{"compound": "Rh3Sn4", "space_group": "C2/m, no. 12", "method": "r²SCAN", "density of states within about 0.2 eV of the Fermi energy [states/eV per atom]": 0.446}
{"compound": "(110) AlNiSc2 surface", "space_group": "P4/mmm, no. 123", "system": "6.8 Å film", "method": "GGA-PBEsol", "density of states within about 0.2 eV of the Fermi energy [states/eV per atom]": 0.909}
{"compound": "BaIrRhSi2", "space_group": "I-4m2", "system": "(100) surface, 8.2 Å film", "method": "r²SCAN", "density of states within about 0.2 eV of the Fermi energy [states/eV per atom]": 0.433}
{"compound": "CrCoP", "space_group": "Pnma", "system": "(010) surface, 5.2 Å film", "method": "r²SCAN", "density of states within about 0.2 eV of the Fermi energy [states/eV per atom]": 0.790, "DOS spin polarization near EF [%]": 25.08, "largest on-site spin moment [μ_B]": 3.216}
{"compound": "(100) GeHfS surface", "space_group": "P4/nmm, no. 129", "system": "5.4 Å film", "method": "r²SCAN", "density of states within about 0.2 eV of the Fermi energy [states/eV per atom]": 0.603}
{"compound": "(100) Al2Cu8Ga surface", "space_group": "P-1, no. 2", "system": "3.5 Å film", "method": "r²SCAN", "density of states within about 0.2 eV of the Fermi energy [states/eV per atom]": 0.373}
{"compound": "Al8Ru", "system": "thin film exposing the (100) face, about 13 Å thick ({110} on the underlying cubic axes), with Ga for the outermost Al", "method": "r²SCAN", "density of states within about 0.2 eV of the Fermi energy [states/eV per atom]": 0.404}
{"compound": "(11-20) Au2GeSb surface", "space_group": "R-3m, no. 166", "system": "4.0 Å film", "method": "GGA-PBEsol", "density of states within about 0.2 eV of the Fermi energy [states/eV per atom]": 0.457}
{"compound": "Hf8Sn", "space_group": "I4/mmm", "system": "(100) surface, 4.7 Å film", "method": "r²SCAN", "remark": "doubtful", "density of states within about 0.2 eV of the Fermi energy [states/eV per atom]": 1.004}
{"compound": "(11-20) CuNiTa surface", "space_group": "P-6m2, no. 187", "system": "4.1 Å film", "method": "WC", "density of states within about 0.2 eV of the Fermi energy [states/eV per atom]": 1.017}
{"compound": "(100) CaLa2Mg5 surface", "space_group": "I4/mmm, no. 139", "system": "12.4 Å film", "method": "r²SCAN", "density of states within about 0.2 eV of the Fermi energy [states/eV per atom]": 0.896}
{"compound": "CaLa2Ni4Ga2", "space_group": "C2/m", "system": "(110) surface, 7.6 Å film", "method": "r²SCAN", "density of states within about 0.2 eV of the Fermi energy [states/eV per atom]": 0.594}
{"compound": "(110) TiW surface", "space_group": "Cmme, no. 67", "system": "7.7 Å film", "method": "GGA-PBEsol", "density of states within about 0.2 eV of the Fermi energy [states/eV per atom]": 1.285}
{"compound": "(100) CaPPd2Si surface", "space_group": "I4mm, no. 107", "system": "4.1 Å film", "method": "GGA-PBEsol", "density of states within about 0.2 eV of the Fermi energy [states/eV per atom]": 0.461}
{"compound": "(110) Fe3LaTa2 surface", "space_group": "P4/mmm, no. 123", "system": "8.6 Å film", "method": "r²SCAN", "density of states within about 0.2 eV of the Fermi energy [states/eV per atom]": 0.917, "DOS spin polarization near EF [%]": -17.02, "largest on-site spin moment [μ_B]": 2.500}
{"compound": "(001) B1 thorium(IV) carbide surface", "system": "7.9 Å film", "method": "rMS-RPBEl", "density of states within about 0.2 eV of the Fermi energy [states/eV per atom]": 0.375}